DFT results

monoclinic B₃N₂P in Cm, monoclinic, substitutional oxygen on the nitrogen site (O_N) (site 1 of 4), 1 in 12 by PBEsol => net spin magnetic moment per cell 0.999 Bohr magnetons, largest atomic spin magnetic moment 0.311 Bohr magnetons
Ge2SSe, Al substituting for Ge (next to 2 S and 1 Se) in a sheet, 12.5% Al by PBEsol (remark: doubtful: the moment doesn't fit the electron count, so bands are partly filled on this k-mesh) => net spin magnetic moment per cell 0.556 Bohr magnetons, largest atomic spin magnetic moment 0.036 Bohr magnetons
orthorhombic perovskite RbNbO₃, neutral niobium-site vacancy (V_Nb), 30-atom cell by r2SCAN => net spin magnetic moment per cell 1 Bohr magnetons, largest atomic spin magnetic moment 0.338 Bohr magnetons
orthorhombic GaAl₃Sb₂As₂ in Amm2, orthorhombic, neutral antimony self-interstitial (Sbᵢ), 32-atom cell by WC (remark: doubtful) => net spin magnetic moment per cell 0.051 Bohr magnetons, largest atomic spin magnetic moment 0.009 Bohr magnetons